Simulation summary

We ran vdW-DF-cx on La₅Ag₄Cd (No. 123) and found that its density of states within about 0.2 eV of the Fermi level is 1.152 states/eV per atom. We ran rev-vdW-DF2 on TiIrCuAl5 (P3m1) and found that its density of states within about 0.2 eV of the Fermi level is 0.391 states/eV per atom.